{"formula": "MgAgAu2", "sg": "I4/mmm", "xc": "r2SCAN meta-GGA", "unscreened intraband plasma energy [eV]": 8.65, "lowest principal unscreened plasma frequency [eV]": 8.50, "−ε_1/ε_2 at 633 nm": 1.6, "solar-weighted absorptance of an optically thick sample [%]": 16, "visible light transmittance of a 10 nm film [%]": 32, "energy width ΔE of the hyperbolic window [eV]": 0.00}
{"formula": "C18H16IS8", "sg": "P-1, #2", "xc": "r2SCAN+rVV10", "unscreened intraband plasma energy [eV]": 0.82, "lowest principal unscreened plasma frequency [eV]": 0.05, "first (lowest) plasmon energy [eV]": 0.62, "width of the transparency window above the plasmon [eV]": 1.95, "solar-weighted absorptance of an optically thick sample [%]": 86, "visible light transmittance of a 10 nm film [%]": 82}
{"formula": "YCu6In6", "sg": "Immm, #71", "xc": "r2SCAN meta-GGA", "unscreened intraband plasma energy [eV]": 5.26, "lowest principal unscreened plasma frequency [eV]": 4.95, "first (lowest) plasmon energy [eV]": 12.40, "solar-weighted absorptance of an optically thick sample [%]": 34, "visible light transmittance of a 10 nm film [%]": 15, "energy width ΔE of the hyperbolic window [eV]": 0.00}
{"formula": "Cu4AuSb", "sg": "F-43m, #216", "xc": "r2SCAN meta-GGA", "unscreened intraband plasma energy [eV]": 5.67, "first (lowest) plasmon energy [eV]": 15.17, "−ε_1/ε_2 at 633 nm": 0.97, "solar-weighted absorptance of an optically thick sample [%]": 27, "visible light transmittance of a 10 nm film [%]": 26, "absorptive part ε_2 of the interband dielectric function averaged from 800 to 2500 nm": 66}
{"formula": "Mg4ZnIn5", "sg": "P4/mmm", "xc": "r2SCAN meta-GGA", "unscreened intraband plasma energy [eV]": 8.25, "lowest principal unscreened plasma frequency [eV]": 6.90, "first (lowest) plasmon energy [eV]": 11.49, "−ε_1/ε_2 at 633 nm": 1.4, "solar-weighted absorptance of an optically thick sample [%]": 14, "visible light transmittance of a 10 nm film [%]": 13}
{"formula": "Hf2NiAs", "sg": "P21/m, #11", "xc": "r2SCAN meta-GGA", "unscreened intraband plasma energy [eV]": 3.14, "lowest principal unscreened plasma frequency [eV]": 2.05, "first (lowest) plasmon energy [eV]": 18.80, "solar-weighted absorptance of an optically thick sample [%]": 49, "visible light transmittance of a 10 nm film [%]": 34, "energy width ΔE of the hyperbolic window [eV]": 0.00}
{"formula": "HfAl2", "sg": "I41/amd, #141", "xc": "r2SCAN meta-GGA", "unscreened intraband plasma energy [eV]": 3.91, "lowest principal unscreened plasma frequency [eV]": 3.14, "first (lowest) plasmon energy [eV]": 16.60, "solar-weighted absorptance of an optically thick sample [%]": 41, "visible light transmittance of a 10 nm film [%]": 20, "energy width ΔE of the hyperbolic window [eV]": 0.00}
{"formula": "ScCu2Au8", "sg": "C2/m", "xc": "r2SCAN meta-GGA", "unscreened intraband plasma energy [eV]": 4.95, "lowest principal unscreened plasma frequency [eV]": 4.63, "−ε_1/ε_2 at 633 nm": 0.54, "solar-weighted absorptance of an optically thick sample [%]": 34, "visible light transmittance of a 10 nm film [%]": 27, "energy width ΔE of the hyperbolic window [eV]": 0.00}
{"formula": "HfRhAu2", "sg": "Pmmn", "xc": "r2SCAN meta-GGA", "unscreened intraband plasma energy [eV]": 4.07, "lowest principal unscreened plasma frequency [eV]": 3.21, "first (lowest) plasmon energy [eV]": 12.12, "solar-weighted absorptance of an optically thick sample [%]": 47, "visible light transmittance of a 10 nm film [%]": 24, "energy width ΔE of the hyperbolic window [eV]": 0.00}
{"formula": "PtZn2Ga", "sg": "C2/m, #12", "xc": "r2SCAN meta-GGA", "unscreened intraband plasma energy [eV]": 5.77, "lowest principal unscreened plasma frequency [eV]": 4.55, "first (lowest) plasmon energy [eV]": 14.35, "solar-weighted absorptance of an optically thick sample [%]": 41, "visible light transmittance of a 10 nm film [%]": 23, "energy width ΔE of the hyperbolic window [eV]": 0.00}
{"formula": "TiIrCuGa", "sg": "F-43m, #216", "xc": "r2SCAN meta-GGA", "unscreened intraband plasma energy [eV]": 4.01, "first (lowest) plasmon energy [eV]": 15.97, "solar-weighted absorptance of an optically thick sample [%]": 50, "visible light transmittance of a 10 nm film [%]": 21, "absorptive part ε_2 of the interband dielectric function averaged from 800 to 2500 nm": 11}
{"formula": "Mg2Pd5Cu", "sg": "Pbam, #55", "xc": "r2SCAN meta-GGA", "unscreened intraband plasma energy [eV]": 4.59, "lowest principal unscreened plasma frequency [eV]": 4.14, "−ε_1/ε_2 at 633 nm": 0.35, "solar-weighted absorptance of an optically thick sample [%]": 36, "visible light transmittance of a 10 nm film [%]": 27, "energy width ΔE of the hyperbolic window [eV]": 0.00}
{"formula": "La8PdCu2", "sg": "C2/m", "xc": "r2SCAN meta-GGA", "unscreened intraband plasma energy [eV]": 2.45, "lowest principal unscreened plasma frequency [eV]": 1.88, "first (lowest) plasmon energy [eV]": 10.67, "−ε_1/ε_2 at 633 nm": 0.51, "solar-weighted absorptance of an optically thick sample [%]": 34, "visible light transmittance of a 10 nm film [%]": 23}
{"formula": "Y5Te5S2", "sg": "C2/m", "xc": "r2SCAN+rVV10", "unscreened intraband plasma energy [eV]": 1.87, "lowest principal unscreened plasma frequency [eV]": 1.04, "first (lowest) plasmon energy [eV]": 16.29, "solar-weighted absorptance of an optically thick sample [%]": 73, "visible light transmittance of a 10 nm film [%]": 70, "energy width ΔE of the hyperbolic window [eV]": 0.20}
{"formula": "AlTa6C3S6", "sg": "C2/m, #12", "xc": "r2SCAN meta-GGA", "unscreened intraband plasma energy [eV]": 3.84, "lowest principal unscreened plasma frequency [eV]": 1.89, "first (lowest) plasmon energy [eV]": 22.58, "solar-weighted absorptance of an optically thick sample [%]": 53, "visible light transmittance of a 10 nm film [%]": 48, "energy width ΔE of the hyperbolic window [eV]": 0.97}
{"formula": "TaFeCoNi", "sg": "Pmmm", "xc": "r2SCAN meta-GGA", "unscreened intraband plasma energy [eV]": 3.83, "lowest principal unscreened plasma frequency [eV]": 3.71, "first (lowest) plasmon energy [eV]": 16.91, "solar-weighted absorptance of an optically thick sample [%]": 41, "visible light transmittance of a 10 nm film [%]": 10, "energy width ΔE of the hyperbolic window [eV]": 0.00}